Computed values

Formula; Functional; Remark; Result
AlH2(CH3) on the Al-terminated (001) surface of θ-phase CuAl2; detailed balance with unit sticking on r²SCAN+rVV10//rev-vdW-DF2; the same calculation in rev-vdW-DF2 missed its lab check on binding energies; "log10 k_des(200 °C) in s⁻¹ -4.7; log10 k_des(300 °C) in s⁻¹ -0.9; log10 k_des(400 °C) in s⁻¹ 1.7"
unimolecular gas-phase decomposition of the rearranged SiH2(CF3) monocation to SiH(CF3)⁺ + H; ωB97M-V//ωB97X-D3(BJ); not checked against measurements; reaction energy for dissociation at 0 K 5.64 eV